{"formula": "bare monoclinic HfO2(001)", "case": "C atom (bonded to 3 H and C; one of 2 alike) of intact adsorbed acetylacetone (enol), coverage 0.95 per nm²", "xc": "r2SCAN ΔSCF on r2SCAN+rVV10 geometries", "remark": "not checked against measurements; the surface is metastable, as it has a lower form; at best metastable, as a reacted form is lower; a bond of the surface opens", "C 1s core-level shift (CLS) referenced to the C atom bonded to 3 H and one C, 1.50 Å from the adjacent heavy atom, in an isolated acetylacetone molecule [eV]": -0.80, "initial-state part of the C 1s shift (relative to C bonded to 3 H and C in gaseous Hacac, 1.50 Å from its heavy neighbour) [eV]": 0.28, "final-state (screening) part of the C 1s shift (relative to C bonded to 3 H and C in gaseous Hacac, 1.50 Å from its heavy neighbour) [eV]": -1.08}
{"formula": "dried amorphous SiO2, with strained, exposed Si and 1.4 free OH per nm²", "case": "C atom (in C3H6O; bonded to O and 2 C, and to O of the surface) of reacted acetone (inserted into a surface Si-O bond), coverage 0.69 per nm²", "xc": "HSE06 ΔSCF on r2SCAN+rVV10 geometries", "remark": "not checked against measurements; one small patch, and a learned potential made the glass; the surface is metastable, as it has a lower form; other products may be lower", "core-level C 1s binding-energy shift (relative to C bonded to O and 2 C in gaseous acetone) [eV]": 0.40}
{"formula": "O(2×2)/Ru(0001) surface with hcp-site O at 1/4 ML coverage", "case": "C atom (bonded to 3 H and Si; C-Si 1.87 Å; one of 3 alike) of intact adsorbed SiMe4, 0.99 nm⁻² coverage", "xc": "RPBE ΔSCF on r2SCAN+rVV10 geometries", "remark": "not checked against measurements; the hole is probably overscreened in this small cell", "core-level C 1s binding-energy shift (relative to C bonded to 3 H and Si in gaseous SiMe4, after adding the adsorbate-free surface's work function) [eV]": -0.75}
{"formula": "amorphous Al₂O₃ with a surface OH density of 7.2 nm⁻²", "case": "C atom (in C2H4O; bonded to H, O and C, and to O of the surface) of reacted MeCHO (bonded to the surface, from which H2O came loose), 0.90 nm⁻² coverage", "xc": "r2SCAN ΔSCF on r2SCAN+rVV10 geometries", "remark": "not checked against measurements; one small patch, and a learned potential made the glass; the surface is metastable, as it has a lower form; other products may be lower", "core-level C 1s binding-energy shift (relative to C bonded to H, O and C in gaseous MeCHO) [eV]": -1.34, "initial-state part of the C 1s shift (relative to C bonded to H, O and C in gaseous MeCHO) [eV]": 0.35, "final-state (screening) part of the C 1s shift (relative to C bonded to H, O and C in gaseous MeCHO) [eV]": -1.69}
{"formula": "Mo(110)-(2×1)-O (θ = 1/2, 3-fold hollow sites)", "case": "C atom (in C4H10AlO; bonded to 3 H and C; one of 2 alike) of reacted AlMe2(OiPr) (split into C4H10AlO (on Mo and O) and CH3 (on Mo)), 0.89 nm⁻² coverage", "xc": "PBEsol ΔSCF on r2SCAN+rVV10 geometries", "remark": "not checked against measurements; other products may be lower; the hole is probably overscreened in this small cell", "core-level C 1s binding-energy shift (relative to C bonded to 3 H and C in gaseous AlMe2(OiPr), after adding the adsorbate-free surface's work function) [eV]": -0.05}